Computed values

[SevenNet-0 (machine-learned potential)] epsilon-FeSi (space group P213), W substituting for Fe, 1 in 16: substitution energy E_sub = 0.85 eV
[DFT (PBEsol)] Ag2FeSnSe4 (space group Pmn2_1), point defect Sb_Sn, site fraction 1/4 (remark: doubtful: it includes the strain energy of another functional's geometry): substitution energy E_sub = 0.72 eV
[DFT (PBEsol)] YPt2Si (space group Pnma), point defect Ge_Si, site fraction 1/8: substitution energy E_sub = 0.59 eV
[DFT (r2SCAN)] α-Nb2C (space group Pnma), point defect Ge_C, site fraction 1/8: substitution energy E_sub = 3.82 eV
[DFT (LDA)] NbRhCo2 (space group P4/mmm), Cu substituting for Rh, 1 in 8 (remark: doubtful: it includes the strain energy of another functional's geometry): substitution energy E_sub = 0.81 eV
[DFT (PBEsol)] Mg2Ni3As (space group R-3m), point defect Mn_Ni, site fraction 1/12: substitution energy E_sub = 0.79 eV
[r²SCAN+D3(BJ)] TeI4 (space group P-1), point defect Sb_Te, site fraction 1/6 (remark: doubtful: it includes the strain energy of another functional's geometry): substitution energy E_sub = -0.27 eV
[hybrid DFT (HSE06)] Ta3RhCo8 (space group P2/m), point defect Sc_Ta (next to 12 Co), site fraction 1/6: substitution energy E_sub = 0.46 eV
[MACE-MPA-0+D3(BJ) (machine-learned potential)] 2H-MoSe2, point defect Y_Mo, site fraction 1/8: substitution energy E_sub = -0.17 eV
[hybrid DFT (HSE06)] cubic Zr3N4, point defect Mg_Zr, site fraction 1/12 (remark: doubtful): substitution energy E_sub = 5.66 eV
[rev-vdW-DF2] Ca2Pd4ZnGe3 (space group P-4m2), point defect In_Pd (site 1 of 3), site fraction 1/16 (remark: doubtful: it includes the strain energy of another functional's geometry): substitution energy E_sub = 0.98 eV
[GAM] θ-TaN (space group P-6m2), point defect Cr_Ta, site fraction 1/18: substitution energy E_sub = 1.88 eV
[PET-OMat-S (machine-learned potential)] NbAu2 (space group P6/mmm), point defect Ag_Nb, site fraction 1/9: substitution energy E_sub = 1.24 eV
[optB86b-vdW] YRh6Si4 (space group P-6m2), point defect Pt_Rh (4-fold site), site fraction 1/18 (remark: doubtful: it includes the strain energy of another functional's geometry): substitution energy E_sub = -0.10 eV
[DFT (LDA)] L12 TiRh3, point defect Ag_Rh, site fraction 1/24 (remark: doubtful: it includes the strain energy of another functional's geometry): substitution energy E_sub = 1.01 eV
[DFT (PBEsol)] MgNiO2 (space group Pmmm), Mn substituting for Ni, 1 in 8: substitution energy E_sub = -1.32 eV